First-principles data

CdCl2-type cadmium dibromide in R-3m by LDA (VWN) → theoretical bandgap 2.4 eV; vs experiment: band gap 4.47 eV
alpha-cristobalite SiO2 in P41212, at 3 GPa by HSE06@PBE → theoretical bandgap 7.7 eV; vs experiment: SiO2 (amorphous, fused silica) at ambient pressure: band gap 8.9 eV